According to PBEsol, BaCaPCl (R3m) has an E_form of -1.7 eV atom⁻¹.
At the HSEsol level, AgSeO₃ (P2₁/m) shows a calculated band gap Eg of 1.8 eV.
According to MACE-MPA-0 (machine-learned potential), La₃O (R3̄c) has a Voigt–Reuss–Hill shear modulus of 18.82 GPa, a polycrystalline Young's modulus (Hill) of 49.81 GPa, an elastic stiffness coefficient c11 of 78.20 GPa, an elastic stiffness coefficient c12 of 43.91 GPa, an elastic stiffness coefficient c13 of 24.91 GPa and an elastic stiffness coefficient c33 of 80.57 GPa.
According to PET-OMat-S (machine-learned potential), WGa₁₂ (Im3̄) has an E_form of 0.0 eV atom⁻¹.
At the PBEsol level, TiNbPd₈ (P4/m) (under 2 GPa pressure) shows a D(E) averaged from about 0.2 eV below to about 0.2 eV above EF of 0.900 states/eV per atom.
According to PET-MAD-S 1.6 (machine-learned potential), InGa₃BBi₅ (R3m) has an atomic volume of 31 Å³ per atom.
At the LDA level, Os₂Fe₄GaSn (Amm2) shows a calculated band gap Eg of 0.0 eV.
According to HSE06+D3(BJ), C₈H₁₈N₂Te₄ (C2/m) (under 0.5 GPa pressure) has a lowest optical-branch frequency at the BZ center (negative for an imaginary mode) of -52.65 1/cm.